{"formula": "AgGaP2S6", "sg": "#5", "xc": "rVV10", "softest optical mode frequency at q = 0 (negative if unstable) [cm-1]": 29.53}
{"formula": "CsRb2LaF6", "sg": "#12", "xc": "DFT (PBEsol)", "softest optical mode frequency at q = 0 (negative if unstable) [cm-1]": -27.66}